Simulation summary

crystal  space group  case  method  remark  result
p(2×2)-O on Ru(0001) at a quarter monolayer in hcp hollows  -  band of the C-C stretch of CH bonded to two C and Pt (mixed with the bend of CH bonded to two C and Pt; C-C stretch of CH3 bonded to C; the 3rd highest in wavenumber of 3 such; one mode per cell) at the reacting site after the step Pt(MeCp)Me3 → Pt(MeCp)Me2* + Me*, 1.0 nm² cell  r2SCAN+rVV10  the product may have lower forms  average length of the stretching bonds 1.423 Å; bond-projected interatomic force constant in Cartesian coordinates 27.7 eV/Å²; share of the assigned vibration in the band 39 %
single Ta adatom on 3% biaxially tensile-strained Cu(111)  -  -  DFT-PBEsol  not checked against measurements  Ed (hopping, easiest direction) 0.070 eV
antipolar orthorhombic (Pbca) HfO2 with Y on 6.25% of the cation sites and Ta on 6.25% of the cation sites  -  clamped to the polar phase's (001) plane at 0% biaxial strain, in its own lowest orientation, one quasi-random Hf28Y2Ta2O64 cell  r2SCAN+rVV10  not checked against measurements  energy referenced to the polar Pca21 film -17.8 meV per formula unit
HfO2  Pca21  F on O's site next to Sc on Hf's site, charge +1, spin 1/2, on the O site with 3 Hf at a mean 2.10 Å, about C1 symmetry, nucleus: Hf with 7 O at 2.03 to 2.24 Å, 2.24 Å from the atom with the most spin  r2SCAN on HSE06 geometries  a lower, rearranged state exists; the electron may be partly the host's own; the isotropic part lacks core polarization  Hf-177 isotropic HFCC -15.2 MHz; axial part (A∥ − A_iso)/2 of the ¹⁷⁷Hf hyperfine tensor -0.55 MHz
amorphous-phase Si2N2O  -  reaction Si-N + CH3OH → Si-OCH3 + H-N of one molecule with one Si-N bond, at one 1.69 Å bond picked as typical, with the attacked Si bonded to 1 O and 3 N, and the leaving N to 3 Si at angles of 90° and 156° to the bond  r2SCAN+rVV10  barely checked against measurements; a learned potential made the glass; other bonds change too; probably about 0.2 eV too low, to judge by coupled cluster on molecules; includes the molecule's move from another atom, where it may react more easily; the attacked bond doesn't fully break  activation energy relative to the molecule's lowest-energy state next to the bond 1.72 eV
amorphous InGaZnO4 with 6.9 OH per nm²  -  C atom (in C3H7AlO; bonded to H, O and 2 C) of the adsorbed product of the step O-H* + O-AlMe(OiPr)* → (O)2Al(OiPr)* + CH4 (earlier: AlMe2(OiPr) monomer binds at O-H and loses Me as CH4), coverage 0.86 per nm²  PBEsol ΔSCF on r2SCAN+rVV10 geometries  its lab check passed, but had no case like this; one small patch, and a learned potential made the glass; the surface is metastable, as it has a lower form; the product may have lower forms  C 1s core ionization energy (relative to the vacuum level of the surface with no adsorbate, calibrated using one experimental peak) 291.40 eV
Si(100)-(2×1), with one H on each dimer atom  -  etch step (*Si)2SiBr2 → the surface without it + SiBr2(g) (SiBr2 leaving; once the site has reacted with 1 HBr), 1.18 nm² cell  rev-vdW-DF2//r2SCAN+rVV10  r2SCAN+rVV10 missed its lab check on desorption  reaction energy for infinitely separated products 2.97 eV
amorphous In-Ga-Zn-O (In:Ga:Zn = 3:2:1)  -  O atom (neighbours Ga at 1.87 Å (which has 4 O), In at 2.18 Å (6 O), In at 2.28 Å (6 O), In at 2.31 Å (6 O)), defect-free, quenched sample 5  DFT-r2SCAN  not checked against measurements; a learned potential made the glass  initial-state ΔBE(O 1s) vs. the O mean in the defect-free film 0.13 eV
gas-phase dissociative ionization e⁻ + MgCp(NEt2) → MgCp⁺ + NEt2 + 2 e⁻  -  -  B2GP-PLYP-D3(BJ)//ωB97X-D3(BJ)  not checked against measurements  thermochemical threshold at 0 K 9.61 eV
amorphous indium-zinc oxide (1:1 In:Zn)  -  O atom (neighbours Zn at 1.91 Å (which has 4 O), Zn at 1.91 Å (4 O), In at 2.11 Å (5 O); 3.05 Å from the defect) at interstitial H (charge -1; as H on metal; nearest metals Zn at 1.6 Å, Zn at 1.7 Å, In at 3.3 Å, Zn at 3.5 Å and In at 3.6 Å)  HSE06 on r2SCAN geometries  such values missed their lab check; a learned potential made the glass; usually not the lowest form at this charge  C_Q(¹⁷O) 4.76 MHz; quadrupolar asymmetry 0.49
single Ca impurity in phosphosilicate glass at 1 P : 8 Si  -  charge +1, Fermi level at mid-gap, mean over cells' lowest sites  PBEsol on r2SCAN geometries  not checked against measurements; the glass is a bond-switching model; charge or spin leaves the guest in some cells  solution energy with bulk calcium as the reference state -1.34 eV; E_sol (ref. free Ca atom) -3.44 eV
the aqueous cleavage of the Si-O bond of Si(NH2)2(OH)-OSiH3 (a cluster model of silicon oxynitride) by HF with HCl  -  3 further explicit waters, etchant at 1 mol/L, its parts already together, associative path  ωB97M-V/C-PCM//B3LYP-D4  this method missed its lab check  Gibbs free energy of the reactant complex relative to the separated reactants at 25 °C -30.4 kJ/mol; free energy of TS1 (Si–F formation with H transfer) relative to the isolated reactants at 25 °C -17.8 kJ/mol; Gibbs free energy of the first intermediate (adduct) relative to the separated reactants at 25 °C -63.4 kJ/mol; ΔG(separated reactants → adduct Int2) at 25 °C -51.9 kJ/mol; Gibbs free energy of TS3 (3 H transfers) relative to the separated reactants at 25 °C -48.4 kJ/mol; Gibbs free energy of the third intermediate (adduct) relative to the separated reactants at 25 °C -114.1 kJ/mol
zircon-type HfSiO4  -  Al_Si-F_O, in its lowest form at each charge  DD-r2SCAN  the supercell may bias an open shell's anisotropy; not checked against measurements  rate of change of the formation energy with equibiaxial tensile strain in (001), charge +1, Fermi level at the top of the valence band -54 meV/%; rate of change of the formation energy with uniaxial-stress tensile strain along [100], q = +1, Fermi energy at the valence band edge, lowest value over orientations -34 meV/%; max. dE_f/dε over orientations (uniaxial stress ∥ [100], tensile ε > 0, q = +1, EF = E_VBM) -17 meV/%
anatase TiO2  -  point defect Co_Ti, charge +1, spin 1, about Cs symmetry  PBEsol on HSE06 geometries  a lower, rearranged state exists; another electronic state than HSE06's  total spin population on the Co atoms 1.05 electrons; total spin population on the O atoms 0.95 electrons; total spin population on the Ti atoms -0.01 electrons
2H-AlN  -  Li_Al-V_N, charge +2, spin 1/2, about Cs symmetry, nucleus: Al with 4 N at 1.86 to 1.90 Å, 1.9 Å from the atom with the most spin, mean of 2 alike  r2SCAN on HSE06 geometries  -  quadrupole coupling constant CQ(²⁷Al) 4.87 MHz; integrated spin magnetization in the atom's Voronoi volume -0.005 electrons
amorphous Ga-Zn oxide (Ga:Zn = 2:1)  -  24 Zn atoms, defect-free, quenched sample 5  DFT-r2SCAN  such values missed their lab check; a learned potential made the glass  mean absolute ⁶⁷Zn NQCC (C_Q) over all Zn nuclei 23.5 MHz; mean absolute ⁶⁷Zn quadrupolar coupling constant C_Q over the 20 sites coordinated by 4 O atoms 23.5 MHz; mean absolute ⁶⁷Zn quadrupolar coupling constant C_Q over the 3 sites coordinated by 5 O atoms 23.3 MHz